DFT results

[MACE-MPA-0 (machine-learned potential)] AuMgSc2 in P4/mmm: stiffness matrix element C44 = 41.24 GPa, isotropic Poisson ratio (VRH) = 0.285, polycrystalline longitudinal elastic wave velocity v_l = 4.307 km/s, polycrystalline shear wave velocity = 2.361 km/s, θ_D from elastic constants = 283.4 K